Computed values

molybdenum sesquisulfide (Mo2S3) (P21/m)
functional: rVV10
ΔE_f: -0.7 eV atom⁻¹
experiment: formation enthalpy = -98 kcal/mol (298 K)